DFT results

[HSE06] trigonal Mg₃SiSe in #156: theoretical direct gap Eg,dir = 0.748 eV